Computed values

B2 FeRh [#221] was studied in DFT (r2SCAN), where its magnetic moment per atom equals 2.21 Bohr magnetons per atom. As measured, it has a saturation moment per atom of 1.85 μB (CsCl-type, polycrystal, 52.0 at.% Rh; high-temperature ferromagnetic phase, extrapolated to 0 K, magnetization).

BaPt$_{5}$Ge$_{2}$ (barium platinum germanide) [#71] was studied in DFT (r2SCAN), where its magnetic moment per atom equals 0.00 Bohr magnetons per atom.

the Ti-Ga compound TiGa$_{2}$ [#141] was studied in DFT (r2SCAN), where its magnetic moment per atom equals 0.00 Bohr magnetons per atom.

Within DFT (r2SCAN), BaNi2Zn9 [I41/amd] is found to have a magnetic moment per atom of 0.00 Bohr magnetons per atom.

Within DFT (r2SCAN), orthorhombic perovskite SrHfO$_{3}$ [#62] is found to have a magnetic moment per atom of 0.00 Bohr magnetons per atom.

Within r2SCAN+rVV10, AuInI4 [P21/m] is found to have a magnetic moment per atom of 0.00 Bohr magnetons per atom.

L12 ScAl$_{3}$ [#221] was studied in DFT (r2SCAN), where its magnetic moment per atom equals 0.00 Bohr magnetons per atom.

Within DFT (r2SCAN), MgNi2Si2 [I4/mmm] is found to have a magnetic moment per atom of 0.00 Bohr magnetons per atom.

Within DFT (r2SCAN), ZnAlAsSe [R3m] is found to have a magnetic moment per atom of 0.00 Bohr magnetons per atom.

dolomite-type BaTi(BO3)2 [R-3] was studied in DFT (r2SCAN), where its magnetic moment per atom equals 0.00 Bohr magnetons per atom.

the Fe-Ga compound FeGa$_{3}$ [#136] was studied in DFT (r2SCAN), where its magnetic moment per atom equals 0.00 Bohr magnetons per atom.

Zn4BeS5 [I-4] was studied in DFT (r2SCAN), where its magnetic moment per atom equals 0.00 Bohr magnetons per atom.

Within DFT (r2SCAN), W$_{3}$MnB$_{3}$ (tungsten manganese boride) [#63] (remark: the magnetic order is undecided) is found to have a magnetic moment per atom of 0.27 Bohr magnetons per atom.

As1 Na3 S4 [#217] was studied in r2SCAN+rVV10, where its magnetic moment per atom equals 0.00 Bohr magnetons per atom.

O9 Te4 [#148] was studied in r2SCAN+rVV10, where its magnetic moment per atom equals 0.00 Bohr magnetons per atom.

Tl2TeBr4 [I4/mmm] was studied in r2SCAN+rVV10, where its magnetic moment per atom equals 0.00 Bohr magnetons per atom.

Within hybrid DFT (HSE06), monoclinic Ga$_{2}$S$_{3}$ [#9] is found to have a magnetic moment per atom of 0.00 Bohr magnetons per atom.

Within r2SCAN+rVV10, B2 Be1 C2 [#59] is found to have a magnetic moment per atom of 0.00 Bohr magnetons per atom.

Within DFT (r2SCAN), Ni$_{2}$HfSi (nickel hafnium silicide) [#62] is found to have a magnetic moment per atom of 0.00 Bohr magnetons per atom.

Within DFT (r2SCAN), Cr2IrAl2B2 [Cmmm] (remark: the magnetic order is undecided) is found to have a magnetic moment per atom of 0.12 Bohr magnetons per atom.

HfCoAs (hafnium cobalt arsenide) [#62] was studied in r2SCAN+rVV10, where its magnetic moment per atom equals 0.00 Bohr magnetons per atom.

O4 Pd1 Sb1 [#109] was studied in r2SCAN+rVV10, where its magnetic moment per atom equals 0.17 Bohr magnetons per atom.

Within r2SCAN+rVV10, Cd$_{3}$MnTe$_{4}$ (cadmium manganese telluride) [#25] is found to have a magnetic moment per atom of 0.00 Bohr magnetons per atom.

Within hybrid DFT (HSE06), O11 Si4 V2 [#2] is found to have a magnetic moment per atom of 0.24 Bohr magnetons per atom.